DFT results

1. Hf3Ir5B2 (P4/mbm): r2SCAN+rVV10 shear modulus 143 GPa, Young's modulus 367 GPa
2. ordered W0.625Mo0.375 (P4/mmm, No. 123): DFT (r2SCAN) shear modulus 150 GPa, Young's modulus 386 GPa